Computed values

Compound, Theory, Remark, Result
Fm-3m HoTe (100)/Pmc21 ScAlN2 (010) [wurtzite (10-10)] Schottky contact, r2SCAN+rVV10 with HSE06 band edges, this method failed a lab check: a barrier's change between two metals on one substrate; 4f levels left out, electron barrier height 1.14 eV; hole barrier height 3.06 eV
ML SnS/Nb (110), r2SCAN+rVV10 with HSE06 band edges, "the sheet didn't stay whole; this method failed a lab check: a barrier's change between two contacts, against spectra", electron barrier height 1.14 eV; hole barrier height 0.994 eV
Co(0001) on Ga2O3(0001) (corundum structure), r2SCAN+rVV10 with HSE06 band edges, -, electron barrier height 2.12 eV
Ag(111) on SrF2(110) (fluorite structure), r2SCAN+rVV10 with HSE06 band edges, -, electron barrier height 4.33 eV